{"formula": "beta-silicon nitride", "case": "Fe dopant on a Si site (Fe_{Si}), charge 0, spin 2, about Cs symmetry, nucleus: N with 2 Si at 1.70 to 1.71 Å and 1 Fe at 1.86 Å, 1.86 Å from the atom with the most spin, mean of 2 alike", "xc": "PBEsol on HSE06 geometries", "remark": "the ground state is unsure", "a_iso(¹⁴N) [MHz]": 5.11, "¹⁴N anisotropic hyperfine constant b (A∥ = a + 2b) [MHz]": 1.17, "¹⁴N nuclear quadrupole coupling constant [MHz]": -0.65, "spin density integrated over the atom's Voronoi cell [electrons]": 0.195}
{"formula": "disilicon dinitride oxide", "sg": "Cmc2_1", "case": "vacancy–O complex (V_{Si}–O_{N}), charge 0, spin 1/2, about C1 symmetry, nucleus: N with 1 N at 1.39 Å and 2 Si at 1.79 to 1.89 Å, 1.39 Å from the atom with the most spin", "xc": "PBEsol on HSE06 geometries", "a_iso(¹⁴N) [MHz]": 8.68, "¹⁴N anisotropic hyperfine constant b (A∥ = a + 2b) [MHz]": 16.6, "¹⁴N nuclear quadrupole coupling constant [MHz]": 4.17, "spin density integrated over the atom's Voronoi cell [electrons]": 0.327}
{"formula": "wurtzite GaN", "sg": "P63mc", "case": "Si on Ga's site next to a vacancy of Ga, charge +1, spin 3/2, about C1 symmetry, nucleus: N with 3 Ga at 1.92 to 1.94 Å, 3.6 Å from the atom with the most spin, mean of 2 alike", "xc": "r2SCAN on HSE06 geometries", "remark": "a state with opposed spins is lower; the ground state is unsure; in a test radical the isotropic part was over 25% off the all-electron value", "a_iso(¹⁴N) [MHz]": 20.0, "¹⁴N anisotropic hyperfine constant b (A∥ = a + 2b) [MHz]": 12.6}